Calculated properties

At the WC level, a SnSiGe₂(112̄0) slab [R3m] (H-terminated 6.2 Å slab) shows a conduction band minimum below the vacuum level of 3.27 eV.
According to DFT (PBE), a neutral Pd interstitial in PdS2 [Pbca] (24-atom cell, S-rich) (remark: doubtful: it includes the strain energy of another functional's geometry) has an energy of formation of 2.67 eV.
At the DFT (PBE) level, a (0001)-cut slab of Ag (around 14 angstroms thick, outermost silver swapped out for rhodium) shows a ⟨d_NN⟩ of 2.858 angstrom, a thickness t measured between outermost atomic centres of 11.71 angstrom and a substituent–host nearest-neighbor distance in the film of 2.820 angstrom.
At the hybrid DFT (HSE06) level, a neutral selenium-on-silicon antisite defect in CuAlSiSe₄ [I4̄] (cell size N_atoms = 35) shows a calculated largest E_g near the Fermi energy of 1.485 eV and a calculated occupied-unoccupied gap of 1.485 eV.